Calculated properties

compound; theory; shortest distance to an Pt atom at the transition state of the lowest-barrier hop [Å]; vertical distance above the clean surface's outermost atom at the saddle of the minimum-barrier hop [Å]; Bader charge at the transition state of the lowest-barrier hop [e]; absolute Hirshfeld spin moment of the adatom at the saddle point of the easiest hop [μB]
isolated Ti adatom on Pt(111) under 1.5% biaxial tensile strain; DFT-PBEsol; 2.26; 1.59; 1.35; 0.00